First-principles data

otherwise H-covered 4H-SiC(0001) with bilayer steps, reaction N2(g) → N2* (addition to dangling bonds; one N atom bonds to each site) at an atom of a step's edge and the lower terrace's nearest (bare C and bare Si), 2.62 nm² cell by rev-vdW-DF2//r2SCAN+rVV10 (remark: not checked against measurements; one of the step's bonds has already formed) -> adsorption energy before reaction (negative if bound) -0.70 eV
Si(100)-(2×1):Cl with one Cl on each dimer atom, etch step (*Si)GeCl3 + HCl(g) → *SiH + GeCl4(g) (HCl breaking the last Ge-Si back bond; once the site has reacted with 2 Cl2; Ge in place of the reacting Si atom), in-plane supercell area: 1.18 nm2 by HSE06-D3(BJ)//r2SCAN+rVV10 with a CCSD(T) cluster correction (remark: not checked against measurements; includes the strain of a crowded layer) -> adsorption energy before reaction (negative if bound) -0.21 eV, reaction energy (from the separated reactants to the separated products) -2.15 eV, reaction energy (from the separated reactants to the adsorbed products, before desorption) -2.49 eV, desorption energy of the gaseous product 0.34 eV
silanol-terminated SiO₂(101) in the α-cristobalite structure, α_OH = 4.9 OH/nm² (single silanols only), reaction O-Ru(EtCp)* + H2 → O-RuH* + EtCpH (co-reactant's ligand exchange; following O-H* + Ru(EtCp)(dmpd) → O-Ru(EtCp)* + Hdmpd; the grafted Ru is bonded to one O and one OH of the surface; dmpd = 2,4-dimethylpentadienyl), 1.63 nm² simulation cell by ωB97M-V//r2SCAN+rVV10 (remark: not checked against measurements; the reference surface relaxed to a lower form) -> adsorption energy before reaction (negative if bound) -0.42 eV, reaction energy (from the separated reactants to the separated products) 3.02 eV, reaction energy (from the separated reactants to the separated products, at the best site found) 2.80 eV
otherwise H-covered Si(001)-2×1, reaction Si2H6(g) → SiH3* + SiH3* (dissociative adsorption; SiH3 goes to the P atom and SiH3 to the Si atom) at the two atoms of one dimer (bare Si and bare P), 2.36 nm² cell by HSE06-D3(BJ)//r2SCAN+rVV10 (remark: not checked against measurements) -> adsorption energy before reaction (negative if bound) -0.62 eV